We ran band alignment in G0W0 (on r2SCAN's bands) on a (100)-oriented As1 Na3 S3 surface (P2₁3) (remark: about 0.6 eV less on a face of like energy) and found that its margin for making hydrogen at pH 7 by G0W0 is 2.30 eV. When a (101̄7)-oriented Cd3 Li2 O4 surface (R3̄m) (against: water) is calculated with band alignment in G0W0 (on r2SCAN's bands), the margin for making hydrogen at pH 7 by G0W0 is 0.39 eV, the margin for making oxygen at pH 7 by G0W0 is 0.45 eV and the limiting margin for splitting neutral water by G0W0 is 0.39 eV. When a (100)-oriented zircon-type YVO₄ surface (against: water) is calculated with band alignment in G0W0 (on r2SCAN's bands), the margin for making hydrogen at pH 7 by G0W0 is 0.24 eV, the margin for making oxygen at pH 7 by G0W0 is 3.74 eV and the limiting margin for splitting neutral water by G0W0 is 0.24 eV.